Calculated properties

amorphous InGaZnO4 of low density (4.75 g/cm³), Ga atom (neighbours O at 1.82, 1.84 and 1.88 Å; H at 1.73 Å; nearest metal Zn at 2.96 Å; 1.7 Å from the defect) at an O vacancy holding one H (charge +1; as H on metal; the missing O was bonded to 2 Ga and 1 Zn; nearest metals Ga at 1.7 Å, Ga at 1.9 Å, Zn at 2.3 Å, Ga at 3.6 Å and In at 3.8 Å) | r²SCAN (remark: not checked against measurements; a learned potential made the glass; without the cell's charged background, about 0.2 eV higher per unit of positive charge; with the core hole its sign may differ) | initial-state Ga 1s core-level shift (CLS) from the mean Ga binding energy in the defect-free film: 0.78 eV | Ga 1s binding energy shift without final-state effects, relative to the same atom in the absence of the defect: 1.04 eV